Formula & Symmetry & Case & Functional & Energy of substitution [eV] \\
\hline
hexagonal trititanium aluminide & P6$_{3}$/mmc, #194 & silicon-on-aluminum substitution, site fraction 1/6 & PET-OMat-S (machine-learned potential) & -0.76 \\
CsMn2P2 & I4/mmm & K substituting for Cs, 1 in 5 & SevenNet-0 (machine-learned potential) & 0.02 \\